Computed values

Compound, Symmetry, System, Theory, Remark, Result
HfTaVC2, "R3m, no. 160", "point defect B_C (next to 3 Ta and 3 V), 1 out of 14", TM, doubtful: it includes the strain energy of another functional's geometry, energy of substitution 0.48 eV
La2PtSe, "P63/mmc, no. 194", -, PBEsol, without LO-TO splitting, highest phonon wavenumber at q = 0 (without LO–TO splitting) 158 cm-1